We ran HSE06 on a Cl atom occupying an O lattice site in cubic yttrium oxide (M_tot = 1 μ_B at q = 0, M_tot = 2 μ_B at q = -1) and found that its acceptor ionization energy (0/-) is 5.16 eV and its (0/-) level's depth below the conduction band minimum is 0.50 eV.
We ran r2SCAN on an interstitial W atom in Al7BN8 (space group Cm) (alloy with ordered site occupancies) (remark: this charge state isn't settled) and found that its QTAIM charge of the W atom with the defect in the +6 charge state is 2.55 e, its QTAIM charge of the W atom with the defect in the +5 charge state is 2.22 e, its QTAIM charge of the W atom with the defect in the +2 charge state is 1.92 e, its QTAIM charge of the W atom with the defect in the +1 charge state is 1.65 e, its QTAIM charge of the W atom with the defect in the 0 charge state is 1.35 e and its QTAIM charge of the W atom with the defect in the -1 charge state is 1.26 e.
We ran r2SCAN on a Ga atom (neighbours O at 1.86, 1.89, 1.91, 1.91 and 2.28 Å; nearest metal Zn at 2.99 Å; 2.0 Å from the defect) at an O vacancy (charge +2; the missing O was bonded to 2 Ga and 1 Zn; nearest metals Zn at 1.8 Å, Ga at 2.0 Å, Ga at 2.4 Å, Ga at 3.0 Å and Zn at 3.2 Å) in amorphous Ga-Zn oxide (Ga:Zn = 1:1) (remark: not checked against measurements; a learned potential made the glass; without the cell's charged background, about 0.2 eV higher per unit of positive charge; with the core hole its sign may differ) and found that its initial-state Ga 1s binding energy relative to the average for gallium in the defect-free film is 0.45 eV and its initial-state ΔBE(Ga 1s) vs. the same atom without the defect is 0.72 eV.
When a single Ta adatom on Hf(0001) is calculated with transition-state theory on RPBE with PBEsol's prefactor (remark: the same calculation in r2SCAN+rVV10 missed its lab check on barriers; the slab's magnetism may be an artefact; only a scale, as the barrier is under 3 kT), the jump rate per path along the easiest diffusion direction at 25 °C is 3.7e+11 s⁻¹, the jump rate per path along the easiest diffusion direction at 100 °C is 4.8e+11 s⁻¹, the jump rate per path along the easiest diffusion direction at 250 °C is 6.4e+11 s⁻¹ and the jump rate per path along the easiest diffusion direction at 400 °C is 7.6e+11 s⁻¹.
We ran r2SCAN+rVV10 on polar orthorhombic (Pca21) HfO2 with In on 6.25% of the cation sites and compensating vacancies on 1.56% of the O sites ((111) film at 0% biaxial strain, one quasi-random Hf30In2O63 cell, uniform polarization reversal through the tetragonal structure) (remark: this method missed its lab check; real films switch at far lower fields) and found that its intrinsic coercive field from max. dE/dP along the path, forward switching is 16.0 MV/cm and its E_c,int from the path's maximum slope, backward direction is 16.6 MV/cm.
When SiClN(CH3)2* ⟶ SiN(CH3)2* + Cl* at the Si-terminated (011) facet of RhSi (MnP structure type, lattice constants b < a < c) is calculated with harmonic transition-state theory on RPBE//rev-vdW-DF2, the log10 of the forward rate constant in s⁻¹ at 200 °C is 5.1, the log10 of the forward rate constant in s⁻¹ at 300 °C is 6.5, the log10 of the forward rate constant in s⁻¹ at 400 °C is 7.4 and the log10 of the backward rate constant in site⁻¹ s⁻¹ at 300 °C and unit coverages is 8.5.
When the etch reaction NiO(s) + 2 Htfac(g) → Ni(tfac)2(g) + H2O(g) (tfac = trifluoroacetylacetonate) of NiO (bulk) (space group Fm-3m) is calculated with HSE06-D3(BJ)//r2SCAN+rVV10 (remark: only r2SCAN+rVV10 has a lab check's verdict; another spin state is close in energy), the net reaction energy per atom removed is 0.57 eV.
When an O atom occupying a Sb lattice site in ordered AlSb0.75As0.25 (space group P-43m) (chemically ordered alloy, elemental reservoirs (Δμ_i = 0 for all species)) is calculated with rev-vdW-DF2 with HSE06 band edges (remark: not checked against measurements), the ΔH_f (E_F = E_VBM + E_g/2) is -2.38 eV and the q minimizing the formation energy E_f(q) at E_F = E_g/2 above the VBM is -1 e.
When an O atom (in C4FeO4; bonded to C; 3.8 Å above the adsorbate-free surface's top heavy atom; one of 2 alike) of the adsorbed product of the step Fe(CO)5 → Fe(CO)4* + CO on hydroxyl-covered (0001) face of alpha-Al2O3 bearing 15.3 bridged OH groups per square nanometre (θ = 0.73 nm⁻²) is calculated with r2SCAN+rVV10 (remark: the product may have lower forms), the oxygen–carbon bond length is 1.15 angstrom.
We ran PBEsol on HSE06+D3(BJ) geometries on an S vacancy (charge 0; 1.5 Å into the monolayer WS2 from the interface; nearest its centre are W at 2.4 Å, W at 2.4 Å and W at 2.4 Å) in a stack of a-HfO2 on monolayer WS2 (remark: atoms' shifts narrowly missed their lab check; one small model of the interface) and found that its change in W 4f binding energy on introducing the defect (initial-state model, 3-atom average at 2.4 Å from the defect centre) is 0.01 eV, its change in initial-state S 2p binding energy caused by the defect at one atom 3.0 Å from its centre is 0.01 eV, its change in S 2p binding energy on introducing the defect (initial-state model, 5-atom average at 3.1 Å from the defect centre) is 0.02 eV, its change in initial-state S 2p binding energy caused by the defect at one atom 3.2 Å from its centre is -0.11 eV, its change in initial-state O 1s binding energy caused by the defect at one atom 3.3 Å from its centre is -0.03 eV and its change in initial-state O 1s binding energy caused by the defect at one atom 3.7 Å from its centre is -0.01 eV.
When the reactant complex (RC) for the ligand-exchange reaction W(CH3)3Cl3 + Al(CH3)3 → W(CH3)4Cl2 + Al(CH3)2Cl in the gas phase (S = 0) is calculated with r2SCAN-D4//ωB97X-D3(BJ) (remark: not checked against measurements), the ΔH_298 with respect to the isolated reactants is -36.5 kJ/mol.
We ran r2SCAN on HSE06 geometries on a Bi atom occupying a Hf lattice site in zircon-type hafnium silicate (charge 0, spin 1/2, about D2d symmetry, nucleus: Si with 4 O at 1.62 to 1.63 Å, 3.67 Å from the atom with the most spin, mean of 4 alike) (remark: the isotropic part lacks core polarization) and found that its A_iso(²⁹Si) is -6.53 MHz and its anisotropic HF interaction constant b for ²⁹Si (defined by A∥ = a + 2b) is -1.36 MHz.
We ran r2SCAN on the H–Mg complex (H_{i}–Mg_{Si}) in 4H-silicon carbide (quasi-cubic (k) Si site, total magnetic moment 2 μB for q = +1 and 1 μB for q = 0, metastable configuration for q = +1) (remark: one charge would lose its carrier to a band; such values missed their lab check) and found that its luminescence band width at 0 K for capture of an electron by the defect with charge +1 is 0.29 eV.
We ran PBEsol on HSE06 geometries on a Pd atom occupying a Hf lattice site in monoclinic hafnium oxide (charge -1, spin 1/2, about C1 symmetry, nucleus: Pd with 6 O at 1.97 to 2.24 Å, part of the defect and with the most spin) and found that its site spin magnetisation (Voronoi-cell integration) is 0.581 electrons.
We ran PBE0-D3(BJ)//ωB97X-D3(BJ) on the gas-phase ion-pair formation e⁻ + Hdmae → NMe2⁺ (rearranged) + CH2CH2OH⁻ + e⁻ (parent molecule: 2-dimethylaminoethanol) (remark: not checked against measurements) and found that its reaction threshold energy from thermochemistry at 0 K is 8.63 eV.
When a Zn atom (neighbours O at 1.87, 2.00 and 2.31 Å; H at 1.54 Å; nearest metal Ga at 2.82 Å; 1.54 Å from the defect) at interstitial H (charge -1; as H on metal; nearest metals Zn at 1.5 Å, Zn at 2.0 Å, Zn at 2.7 Å, Zn at 2.8 Å and Zn at 3.0 Å) in a-GaZnO (Ga:Zn = 1:5) is calculated with r2SCAN (remark: such values missed their lab check; a learned potential made the glass; usually not the lowest form at this charge; the sign means little, as η is near 1), the QCC C_Q for Zn-67 is 40.7 MHz and the electric-field-gradient (EFG) asymmetry η is 0.96.
We ran transition-state theory on HSE06-D3(BJ)//r2SCAN+rVV10 with a ωB97M-V cluster correction on the reaction N-H* + Al2Me6 → N-Al2Me5* + CH4 (first ligand exchange) on β-Si3N4(0001) terminated with 6.0 NH2 and 6.0 NH groups per nm² (periodic cell with a 1.50 nm² cross section) (remark: r2SCAN+rVV10 missed its lab check on barriers; a lower path may exist) and found that its log10 k for the surface reaction of the adsorbed reactant (k in s⁻¹, 100 °C) is -6.6, its log10 k for the surface reaction of the adsorbed reactant (k in s⁻¹, 200 °C) is -2.4, its log10 k for the surface reaction of the adsorbed reactant (k in s⁻¹, 300 °C) is 0.3 and its log10 k for the surface reaction of the adsorbed reactant (k in s⁻¹, 400 °C) is 2.2.
We ran ωB97X-D3(BJ) on the homogeneous gas-phase protolytic reaction between WCl6 and HBr producing WBrCl5 and HCl and found that its W–Br internuclear separation for the new bond in the first-listed product is 2.43 angstrom, its Mayer bond order (MBO) of the newly formed W–Br bond in the first product is 1.16, its Hirshfeld partial charge on the W atom of the first product is 0.55 e, its newly formed H–Cl bond distance in product 2 is 1.28 angstrom and its MBO(H–Cl) for the new bond in the second product is 0.99.
When C2H4 on the 2×1 reconstructed Si(100) surface terminated by one F per dimer atom (coverage 0.85 per nm², reacted: 2 of its C on 1 Si, inserted into a surface bond, and in the surface 1 Si-Si bond opened) is calculated with HSE06-D3//r2SCAN+rVV10 (remark: not checked against measurements; other products may be lower), the reactive adsorption energy from the gas (negative if exothermic) is -1.85 eV.
When the reaction IrF6* → IrF5* + F* on Ir(111) precovered with 4.8 C2H5 per nm² (1.03 nm² cell) is calculated with harmonic transition-state theory on rev-vdW-DF2 (remark: this method missed its lab check on clean surfaces' barriers; may be too fast, as any rise to the separated fragments isn't counted), the log10 of the forward rate constant in s⁻¹ at 200 °C is 5.1, the log10 of the forward rate constant in s⁻¹ at 300 °C is 6.4, the log10 of the forward rate constant in s⁻¹ at 400 °C is 7.3 and the base-10 logarithm of the reaction probability per incident gas molecule at 300 °C, if not blocked by the layer is 0.0.
We ran r2SCAN on lanthanum interstitial in amorphous Ni50Ta50 (seeded in the largest open-volume sites and relaxed, site-averaged) (remark: not checked against measurements; a learned potential made the glass) and found that its solution energy referenced to bulk La is 2.78 eV and its insertion energy at the transition state of the easiest hop, with respect to bulk La is 4.55 eV.
We ran LAK on r2SCAN geometries on a Ga atom (bonded to 4 O; 3.09 Å from the defect) at interstitial H (charge +1; as a hydroxyl; nearest metals Zn at 2.3 Å, Ga at 2.4 Å, Ga at 2.9 Å, Zn at 3.0 Å and Ga at 3.1 Å) in a-GaZnO (Ga:Zn = 2:1) (remark: such values missed their lab check; a learned potential made the glass; includes a lasting rearrangement of the glass) and found that its NQCC C_Q for Ga-71 is -12.4 MHz.
When F-43m AlSb with [Zn_Al] = 1.1×10²¹ cm⁻³ (6.25% of Al sites) (neutral dopants in a periodic supercell, lattice constants fixed at the undoped r2SCAN+rVV10 values, without SOC) is calculated with LAK on r2SCAN geometries (remark: not checked against measurements), the dopant-induced VB edge shift (host-core reference) is 0.158 eV, the Bloch character retained by the valence band edge is 95 %, the atom-projected weight of Zn at the valence band edge E_V is 2.8 %, the CBM shift upon doping, with host-core alignment is 0.098 eV, the unfolded spectral weight of the conduction band minimum is 99 % and the CBM weight on Zn is 1.9 %.
When a 5-layer stack of MoS2 in AbA CaC BcB CbC BcB stacking (sites lettered from the bottom, anions in capitals) is calculated with rev-vdW-DF2 (remark: not checked against measurements; this method probably binds layers somewhat too strongly), the layer-layer binding energy per vdW interface is 22.71 meV Å⁻².
When rutile GeO2 (P42/mnm) with a 6.25% Sb fraction on the Ge sublattice (2.2×10²¹ cm⁻³) (neutral dopants in a periodic supercell, undoped r2SCAN lattice parameters, without SOC) is calculated with r2SCAN (remark: not checked against measurements), the Fermi-surface band velocity as a fraction of the undoped band's, corrected for folding by the dopant superlattice is 0.99, the spectral weight of the unfolded band at the Fermi surface is 89 %, the contribution of antimony orbitals to the band on the Fermi surface (FS) is 13 % and the fraction of the band on the replaced host atom prior to doping, at the Fermi surface is 3.3 %.
We ran r2SCAN on Ir on Si's site in zinc-blende SiGe (space group F-43m) (an ordered alloy, net spin 0 μB at charge +1 and 1 μB at charge 0) and found that its mass-weighted displacement ΔQ between charge states +1 and 0 is 2.11 amu^½ Å and its largest atomic displacement between the +1 and 0 charge states is 0.08 angstrom.
When an interstitial C atom in ordered Ga0.25Al0.75P (space group P-43m) (alloy with ordered site occupancies) is calculated with HSE06 (remark: a lower state may be missing; a charge may not be stable; this method missed its lab check), the (2+/+) level relative to the valence band maximum is 0.19 eV, the (2+/+) level's depth below the conduction band minimum is 2.11 eV, the (-/2-) level relative to the valence band maximum is 2.03 eV and the (-/2-) level's depth below the conduction band minimum is 0.28 eV.
When palladium monosilicide (PdSi) (space group Pnma) is calculated with PBEsol + non-self-consistent spin-orbit coupling on rescaled r2SCAN geometries (remark: not checked against measurements), the bulk ballistic conductance per unit area along [001] at room temperature is 0.462 ×10¹⁵ S/m².
We ran PBEsol on r2SCAN geometries on an interstitial Al atom in iridium monosilicide (IrSi) (space group Pnma) (remark: not checked against measurements) and found that its solution energy of Al relative to bulk Al is 1.49 eV.
When the F–vacancy complex (F_{i}–V_{Ga}) in wurtzite gallium nitride (space group P6_3mc) (M_tot = 1 μ_B at q = -1, M_tot = 0 μ_B at q = -2) is calculated with DD-r2SCAN (remark: such values missed their lab check), the vertical PL energy, conduction band electron captured by the defect at q = -1 is 0.72 eV, the vertical photoionization energy for electron emission from charge state -2 is 2.06 eV, the vertical emission energy for radiative capture of a hole by the defect in charge state -2 is 1.63 eV and the vertical photoionization energy for hole emission from charge state -1 is 2.97 eV.
We ran PBEsol on HSE06 geometries on a Cd atom occupying a Sn lattice site in rutile tin dioxide (space group P4_2/mnm) (charge 0, spin 1, about D2h symmetry, nucleus: Sn with 6 O at 2.05 to 2.07 Å, 2.05 Å from the atom with the most spin, mean of 8 alike) (remark: the isotropic part lacks core polarization) and found that its isotropic component of the tin-119 hyperfine tensor is 42.2 MHz and its anisotropic part (A∥ − a)/2 of the ¹¹⁹Sn hyperfine interaction is -1.56 MHz.
When polar orthorhombic (Pca21) HfO2 with Lu on 6.25% of the cation sites and compensating vacancies on 1.56% of the O sites ((001) film at +2% biaxial strain, one quasi-random Hf30Lu2O63 cell) is calculated with PBEsol (remark: not checked against measurements), the unit-cell parameter a is 5.340 angstrom, the b-axis lattice constant is 5.129 angstrom and the c-axis length is 5.005 angstrom.